Simulation summary

Formula  Symmetry  Case  Functional  Remark  Result
InSnSb  P3m1  (11$\bar{2}$0) slab, t$_{film}$ = 8.6 Å  DFT-PBEsol  doubtful  DOS within ~0.2 eV of E$_F$ 0.304 states/eV per atom
InGaAlSb$_3$  P3m1  neutral vacant In site (site 2 of 2), 36-atom simulation cell  DFT-HSE06  doubtful  cell spin magnetic moment 0.001 μB; maximum local spin moment 0.180 μB